Simulation summary

trigonal ordered MoS0.25Se1.5Te0.25 (P3m1, No. 156) was studied in HSE06+D3(BJ), where its calculated largest Eg near the Fermi energy equals 0.606 eV and its calculated energy gap between occupied and unoccupied states equals 0.606 eV. Within HSE, substitutional palladium on the boron site in wurtzite boron monophosphide (substituted fraction x = 1/36) (remark: doubtful) is found to have a calculated largest Eg near the Fermi energy of 0.353 eV. When undoped BP (F-43m) is measured, the band gap is 2.0 eV (298 K). Substitutional indium on the cobalt site in monoclinic La2CoPtO6 (P21/c, No. 14) (substituted fraction x = 1/4) was studied in HSE (remark: doubtful: the run may have ended in a false, metastable or unconverged electronic or spin state), where its calculated largest Eg near the Fermi energy equals 1.924 eV and its calculated energy gap between occupied and unoccupied states equals 0.000 eV. S substituting for O (site 4 of 4) in Cu2InGaO4 (Imm2) (1 in 16) was studied in r2SCAN+rVV10, where its calculated largest Eg near the Fermi energy equals 0.829 eV and its calculated energy gap between occupied and unoccupied states equals 0.829 eV. Within GAM, a neutral O vacancy in AcScO3 (R-3c) (40-atom cell) is found to have a calculated largest Eg near the Fermi energy of 2.308 eV and a calculated energy gap between occupied and unoccupied states of 1.237 eV. orthorhombic ordered Cd0.4Hg0.4Zn0.2S (F222, No. 22) was studied in HSE, where its calculated largest Eg near the Fermi energy equals 1.474 eV and its calculated energy gap between occupied and unoccupied states equals 1.474 eV. Within TASK, triclinic ordered Sb2S1.5Te1.5 (P1, No. 1) is found to have a calculated largest Eg near the Fermi energy of 1.454 eV and a calculated energy gap between occupied and unoccupied states of 1.454 eV. Substitutional lead on the thallium site in orthorhombic TlGeI3 (Pnma, No. 62) (substituted fraction x = 1/8) was studied in HSE, where its calculated largest Eg near the Fermi energy equals 2.078 eV and its calculated energy gap between occupied and unoccupied states equals 0.000 eV.